formula & system & functional & remark & result \\
\hline
amorphous SiO2 with 4.1 OH per nm² & reaction O-H* + Cu(hfac)2 → O-Cu(hfac)* + Hhfac (Cu(hfac)2 = bis(hexafluoroacetylacetonato)copper), 2.90 nm² cell, gas at 10 Pa & transition-state theory on r²SCAN+rVV10 & this method missed its lab check on sticking probabilities; one patch of a glass that a learned potential made; the slab has a lower form & Arrhenius E_a of the reaction from the adsorbed state at 250 °C 0.84 eV; log10 of the pre-exponential factor for the reaction from the adsorbed state in s⁻¹ at 250 °C 11.9; log10 k_fwd (k_fwd in s⁻¹, adsorbed reactant) at 250 °C 3.8; log10 γ (γ = reaction probability per collision) at 250 °C -2.9 \\
amorphous WO3 with 4.1 OH per nm² (a model of tungsten's native oxide) & reaction O-H* + Mo(MeCp)(CO)2(NO) → O-Mo(CO)2(NO)* + MeCpH (Mo(MeCp)(CO)2(NO) = dicarbonyl(methylcyclopentadienyl)(nitrosyl)molybdenum), 1.46 nm² cell, gas at 10 Pa & transition-state theory on rev-vdW-DF2//r²SCAN+rVV10 & this method missed its lab check on sticking probabilities; a lower path may exist; one patch of a glass that a learned potential made & log10(net TOF / s⁻¹) at 150 °C, without competing reactions -2.2; log10(net TOF / s⁻¹) at 250 °C, without competing reactions -2.1; log10(net TOF / s⁻¹) at 350 °C, without competing reactions -2.0; log10(net TOF / s⁻¹) at 450 °C, without competing reactions -1.8 \\